SiTeS (P21/c) by AMSET (on r2SCAN's bands) -> electron drift mobility in the photodiode 81.0 cm2/V·s, hole drift mobility in the photodiode 11.0 cm2/V·s
tetragonal Ra3Sc2O5I2 (I4/mmm, #139) by AMSET (on r2SCAN's bands) -> electron drift mobility in the photodiode 17.6 cm2/V·s, hole drift mobility in the photodiode 12.1 cm2/V·s
2H β-gallium(II) selenide by AMSET (on r2SCAN's bands) -> electron drift mobility in the photodiode 192.4 cm2/V·s, hole drift mobility in the photodiode 104.1 cm2/V·s
monoclinic Na4ZnTeO6 (C2, #5) by AMSET (on r2SCAN's bands) -> electron drift mobility in the photodiode 40.4 cm2/V·s, hole drift mobility in the photodiode 0.5 cm2/V·s
triclinic Cd3CrO6 (P-1, #2) by AMSET (on r2SCAN's bands) -> electron drift mobility in the photodiode 2.2 cm2/V·s, hole drift mobility in the photodiode 2.6 cm2/V·s